elementary step NH3* + * → NH2* + H* on W(110) by optB88-vdW//rev-vdW-DF2 (remark: not checked against measurements) -> reaction energy (each species adsorbed separately) -0.84 eV
loss of a C atom from CHC* to the Co/Si-terminated CoSi2(110) surface, leaving CH* + C* by RPBE//rev-vdW-DF2 (remark: not checked against measurements) -> reaction energy (each species adsorbed separately) 0.08 eV
a-TiO2 (4.1 OH/nm²), reaction O-H* + Ru(PhEt)(Et-chd) → O-Ru(PhEt)(Et-chd·H)* (Ru(PhEt)(Et-chd) = (1-ethyl-1,4-cyclohexadiene)(ethylbenzene)ruthenium), lateral cell area: 1.46 nm² by r2SCAN+rVV10 (remark: not checked against measurements; one patch of a glass that a learned potential made) -> reaction energy (from the separated reactants to the adsorbed products, with the surface annealed) -1.58 eV
Ru(0001) (clean surface), reaction Ru(EtCp)2 → C14H17Ru* + H* (by C-H scission; Ru(EtCp)2 = bis(ethylcyclopentadienyl)ruthenium) at a full inhibitor layer of (dimethylamino)trimethylsilane (bound by SiMe3(NMe2) → SiC5H14N* + ½ H2; 1.9 per nm²), lateral cell area: 1.57 nm² by optB88-vdW//r2SCAN+rVV10 (remark: not checked against measurements; the inhibitors move aside, over an unknown barrier) -> reaction energy (from the separated reactants to the adsorbed products) -0.47 eV
surface reaction CH3CH2CH2CH2(a) → CH3CH2CH2CH(a) + H(a) on the Si termination of hexagonal MoSi2(10-11) by rev-vdW-DF2 (remark: not checked against measurements) -> reaction energy (each species adsorbed separately) -0.06 eV
the reaction AlCl2* → AlCl* + Cl* on Rh(111) by optB88-vdW//rev-vdW-DF2 (remark: this method puts whole depositions too far uphill) -> reaction energy (each species adsorbed separately) -0.14 eV
β-Si3N4(0001) terminated with 6.0 NH2 and 6.0 NH groups per nm², reaction N-H* + N-SiCl3* → (N)2SiCl2* + HCl (later ligand exchange; following N-H* + SiCl4 → N-SiCl3* + HCl; the grafted Si is bonded to one NH of the surface), 1.50 nm² slab cell by HSE06-D3(BJ)//r2SCAN+rVV10 (remark: not checked against measurements) -> reaction energy (to the separated products) 1.19 eV, reaction energy (to the adsorbed products, before desorption) 0.25 eV, desorption energy of the gaseous product 0.95 eV
the reaction Ta(NH)Cl* → Ta(HCl)N* on N-terminated ε-TaN(10-11) by RPBE//rev-vdW-DF2 (remark: this method puts whole depositions too far uphill) -> reaction energy (each species adsorbed separately) 2.50 eV
reaction between adsorbed SiH4 and one chlorine adatom yielding surface-bound SiH3 and HCl on the Si-terminated (011) face of IrSi (axes chosen so that b < a < c) by optB88-vdW//rev-vdW-DF2 (remark: not checked against measurements) -> reaction energy (each species adsorbed separately) 0.04 eV
CH2CCHCCH* + O* → CHCCHCCH* + OH* step on the (321) surface of Mo by optB88-vdW//rev-vdW-DF2 (remark: not checked against measurements) -> reaction energy (each species adsorbed separately) 0.38 eV
the reaction CCCC* → 2 C2* on Ir(111) by optB88-vdW//rev-vdW-DF2 (remark: not checked against measurements) -> reaction energy (each species adsorbed separately) 0.22 eV
MoI2(ad) → MoI(ad) + I(ad) on β-Mo2N(001) (Mo/N-terminated) by rev-vdW-DF2 (remark: this method puts whole depositions too far uphill; the program warned about an electronic state) -> reaction energy (each species adsorbed separately) -0.14 eV